First-principles data

Compound	Symmetry	Case	Method	Remark	Formation enthalpy [eV]
Zr$_3$Ge$_3$N$_8$	C2	neutral Cu interstitial, 28-atom supercell, elemental reference states	PBEsol	doubtful: it includes the strain energy of another functional's geometry	2.01
wurtzite zinc sulfide	P6$_3$mc	neutral vacancy on the S sublattice, 36-site supercell, μ_S at the S-rich limit	r2SCAN+D3(BJ)-ATM	-	4.27